First-principles data

Task: estimate the HISS result for the $\mathrm{W_{Hf}}$–$\mathrm{V_{O}}$ pair in monoclinic hafnium oxide (on the O site with 4 Hf neighbours at a mean 2.20 Å, net spin 1 μB at charge +1 and 2 μB at charge 0) (remark: this method missed its lab check).
Answer: transition level above valence band (+1/0) 4.24 eV and transition level below conduction band (+1/0) 2.33 eV

Task: estimate the HSE06 result for tetragonal P42/nmc ZrO$_{2}$ with Sc and W substituting 6.25% and 3.12% of the cations, respectively (stress-free, one quasi-random Zr29Sc2WO64 cell) (remark: the same calculation in r2SCAN+rVV10 missed its lab check; the cell is held, and may deform if free).
Answer: mean static permittivity (at fixed strain) 51.9, lowest principal static permittivity (at fixed strain) 19.4, middle principal static permittivity (at fixed strain) 63.2 and highest principal static permittivity (at fixed strain) 73.1

Q: What does HSE06 on r2SCAN geometries give for an In atom (bonded to 5 O; 3.46 Å from the defect) at an O vacancy (charge +2; the missing O was bonded to 2 In and 1 Ga; nearest metals Ga at 1.8 Å, In at 2.4 Å, In at 2.6 Å, Zn at 3.2 Å and In at 3.5 Å) in non-crystalline In–Ga–Zn oxide with [In]:[Ga]:[Zn] = 5:1:6 (remark: such values missed their lab check, which had only other elements; a learned potential made the glass)?
A: The quadrupole coupling C_Q of ¹¹⁵In is 246 MHz.

Task: estimate the ωB97X-D3(BJ) result for the isolated-molecule (gas-phase) reaction Zr(N(CH$_{3}$)$_{2}$)4 + N$_{2}$H$_{4}$ → Zr(N(CH$_{3}$)$_{2}$)3(NH$_{2}$NH) + HN(CH$_{3}$)$_{2}$.
Answer: Zr-N distance (reacting bond in the first reactant) 2.05 Å, Zr-N Mayer bond order (reacting bond in the first reactant) 0.90, Hirshfeld charge on the Zr in the first reactant 0.67 e, H-N distance (reacting bond in the second reactant) 1.02 Å and H-N Mayer bond order (reacting bond in the second reactant) 0.99

Task: estimate the PBEsol on HSE06 geometries result for the point defect $\mathrm{Si_{Al}}$ in theta-alumina (C2/m, #12) (charge 0, spin 1/2, on the Al site with 4 O at a mean 1.77 Å, about C1 symmetry, nucleus: O with 1 Si at 1.75 Å and 3 Al at 1.99 to 2.07 Å, 1.75 Å from the atom with the most spin) (remark: this charge is never the stable one).
Answer: isotropic ¹⁷O hyperfine coupling a -117 MHz, axial ¹⁷O hyperfine coupling b (A∥ = a + 2b) -8.62 MHz, quadrupole coupling eQVzz/h of ¹⁷O -2.91 MHz and net spin on the atom (in its Voronoi cell) 0.073 electrons

Q: What does HISS give for the point defect $\mathrm{Re_{In}}$ in InP (indium phosphide) (net spin 1 μB at charge +1 and 0 μB at charge 0) (remark: such values missed their lab check)?
A: The vertical emission energy if radiative (electron capture at charge +1) is 0.92 eV, the vertical photoionization energy (electron release from charge 0) is 1.14 eV, the vertical emission energy if radiative (hole capture at charge 0) is 0.58 eV and the vertical photoionization energy (hole release from charge +1) is 0.80 eV.

Task: estimate the CCSD(T)//ωB97X-D3(BJ) result for gaseous TeCl(NHtBu) (name: (tert-butylamido)chlorotellurium) (remark: not checked against measurements; the ion is at best metastable).
Answer: adiabatic ionization energy 7.86 eV

Q: What does rev-vdW-DF2//r2SCAN+rVV10 give for the reaction Ta-O-H* + SiH3(NiPr2) → Ta-O-SiH3* + HNiPr2 (next cycle's ligand exchange; following O-H* + TaCl5 → O-TaCl4* + HCl and then O-TaCl4* + H2O → O-TaCl3(OH)* + HCl and then O-TaCl3(OH)* + H2O → O-TaCl2(OH)2* + HCl and then O-TaCl2(OH)2* + H2O → O-TaCl(OH)3* + HCl and then O-TaCl(OH)3* + H2O → O-Ta(OH)4* + HCl; the grafted Ta is bonded to one O and one OH of the surface) on α-cristobalite SiO2(101) with 4.9 single silanols per nm² (1.63 nm² cell) (remark: r2SCAN+rVV10 missed its lab check on barriers; a barrierless path may exist; a higher saddle may lie on the way; the saddle covers only a later part of the step)?
A: The activation barrier (from the start of the path) is 0.06 eV, the transition-state energy (relative to the separated reactants) is -0.98 eV and the overall barrier (largest rise from any state to a later one, desorption included) is 0.49 eV.